First-principles data

As1 Ga1 in F-43m, P_As at the As core of the Lomer edge dislocation, Burgers vector 1/2⟨110⟩, line along ⟨110⟩, glide plane (001), core structure: 5/7 ring, one defect per 16.0 Å of line by dielectric-dependent r2SCAN hybrid on r2SCAN geometries (remark: the same calculation in r2SCAN missed its lab check in Si; the crystal between the cell's cores is strongly sheared) -> dislocation binding energy of the defect with charge 0, positive if attractive 0.31 eV
C1 Si1 in P63mc, vanadium on the silicon sublattice at a threading edge dislocation with b = 1/3⟨11-20⟩, 4H polytype, b = 1/3⟨11-20⟩, line direction [0001], slip plane (1-100), lowest-energy core found, defect spacing 10.1 Å along the line by HSE06 on r2SCAN geometries (remark: the same calculation in r2SCAN missed its lab check in Si; may not be converged with the cell's size; a better reconstructed core would probably bind less) -> dislocation binding energy for a Fermi level 0.97 eV above the valence band maximum, positive if attractive 2.31 eV, dislocation binding energy for a Fermi level 1.89 eV above the valence band maximum, positive if attractive 2.76 eV
Si in Fd-3m, interstitial Be at the perfect 60° dislocation, Burgers vector 1/2⟨110⟩, line along ⟨110⟩, glide plane (111), core structure: glide set, with a 5/7 ring and its core atoms paired along the line, one defect per 15.4 Å of line by r²SCAN (remark: this method missed its lab check; the clean dislocation would itself be charged) -> Eb to the dislocation (Eb > 0 attractive), EF at midgap, q_core = 0, q_bulk = +1 1.35 eV